Task: estimate the ωB97X-D3(BJ) result for the saddle point for the gas-phase AlH(CH3)(NH2) + NH3 → AlH(NH2)2 + CH4 protonolysis reaction (singlet PES).
Answer: breaking Al–C bond length 2.17 angstrom, Al-C Mayer bond order (breaking bond) 0.60, breaking H–N bond length 1.33 angstrom, H-N Mayer bond order (breaking bond) 0.41, forming Al–N bond length 1.92 angstrom and BO_Mayer(Al–N) of the forming bond 0.69